the gas-phase reaction MoO(NMe2)4 → Mo(O)H(NMe2)3 + MeN=CH2 was studied in ωB97M-V//PBE0-D3(BJ) (remark: not checked against measurements), where its reaction enthalpy at 298 K equals 89.5 kJ/mol, its Gibbs energy of reaction at 298 K and 1 bar equals 36 kJ/mol, its Gibbs energy of reaction at 500 K and 1 bar equals 0.0 kJ/mol and its Gibbs energy of reaction at 700 K and 1 bar equals -36 kJ/mol. Within PW6B95-D3(BJ)//ωB97X-D3(BJ), the gas-phase ligand exchange Pt(CH3)2(cod) + SiH2Cl2 → Pt(CH3)(cod)Cl + SiH2ClCH3 (cod: 1,5-cyclooctadiene) (remark: not checked against measurements) is found to have a reaction enthalpy at 298 K of -37.3 kJ/mol. Within PW6B95-D3(BJ)//ωB97X-D3(BJ), gas-phase silyl group transfer between Al(CH<sub>3</sub>)<sub>2</sub>Cl and SiH<sub>4</sub> producing Al(SiH<sub>3</sub>)(CH<sub>3</sub>)<sub>2</sub> and HCl (remark: not checked against measurements) is found to have a reaction enthalpy at 298 K of 169.9 kJ/mol. Within CCSD(T)//PBE0-D3(BJ), the gas-phase reaction MoCl4(NCMe)2 + SiH4 → MoHCl3(NCMe)2 + SiH3Cl (NCMe: acetonitrile) (remark: not checked against measurements) is found to have a reaction enthalpy at 298 K of 19.6 kJ/mol. the gas-phase reaction Al(CH3CH(CH2)CH3)2(acac) → AlH(CH3CH(CH2)CH3)(acac) + CH3C(CH2)CH3 (acac: acetylacetonate) was studied in RPBE//PBE0-D3(BJ) (remark: the same calculation in ωB97M-V missed its lab check), where its reaction enthalpy at 298 K equals 60.5 kJ/mol. the gas-phase ligand-exchange reaction TiBr<sub>4</sub> + SiH<sub>2</sub>Cl<sub>2</sub> → TiHBr<sub>3</sub> + SiHBrCl<sub>2</sub> was studied in PW6B95-D3(BJ)//ωB97X-D3(BJ) (remark: not checked against measurements), where its reaction enthalpy at 298 K equals 90.8 kJ/mol. the gas-phase reaction Al(CH3CH(CH2)CH3)Br2 → Al(CH3CH(CH2)CH3)Br + Br was studied in optB88-vdW//PBE0-D3(BJ) (remark: not checked against measurements), where its reaction enthalpy at 298 K equals 402.8 kJ/mol. the gas-phase ligand-exchange reaction MoF<sub>6</sub> + AlH<sub>3</sub> → MoHF<sub>5</sub> + AlH<sub>2</sub>F was studied in ωB97M-V//ωB97X-D3(BJ) (remark: not checked against measurements), where its reaction enthalpy at 298 K equals -76.1 kJ/mol, its Gibbs energy of reaction at 100 °C and 1 bar equals -89.5 kJ/mol, its Gibbs energy of reaction at 200 °C and 1 bar equals -93.0 kJ/mol, its Gibbs energy of reaction at 300 °C and 1 bar equals -96.3 kJ/mol and its Gibbs energy of reaction at 400 °C and 1 bar equals -99.6 kJ/mol.